Computed values

Ni3Si (Pm-3m), Rh substituting for Ni, 1 in 24; HSE06; substitution energy 0.0 eV
trigonal Na<sub>2</sub>O<sub>2</sub>Sr (P-3m1, no. 164), substitutional La impurity at the Sr site (LaSr), 1 in 6; HSE06 (remark: doubtful: it includes the strain energy of another functional's geometry); substitution energy 0.1 eV
Pt2B (P63/mmc), Ru substituting for Pt, 1 in 16; SOGGA11; substitution energy 0.2 eV
antiperovskite CNi<sub>3</sub>Zn, substitutional B impurity at the C site (BC), 1 in 8; LDA (remark: doubtful: it includes the strain energy of another functional's geometry); substitution energy -0.4 eV
MoNiAl10 (R-3), Co substituting for Ni, 1 in 4; r2SCAN+rVV10; substitution energy 0.0 eV
hexagonal AlAu (P-6m2, no. 187), substitutional Sn impurity at the Al site (SnAl), 1 in 12; PET-OMat-S (machine-learned potential); substitution energy 0.7 eV
tetragonal Br<sub>5</sub>Cs<sub>2</sub>MoO (I4mm, no. 107), substitutional N impurity at the O site (NO), 1 in 4; LDA (remark: doubtful: it includes the strain energy of another functional's geometry); substitution energy 2.9 eV
tetragonal AsIn<sub>6</sub>P<sub>5</sub> (P-4m2, no. 115), substitutional Sb impurity at the P site (SbP) (site 2 of 3), 1 in 10; LDA (remark: doubtful: it includes the strain energy of another functional's geometry); substitution energy 0.5 eV